Calculated properties

We ran r2SCAN+rVV10 on the reaction O-H* + SbI3 → O-SbI2* + HI (first ligand exchange) on alpha-cristobalite SiO$_2$ (101) surface, single silanol coverage 4.9 /nm² (1.63 nm² cell) and found that its bond distance of the new Sb-O bond in the product state is 1.94 Å.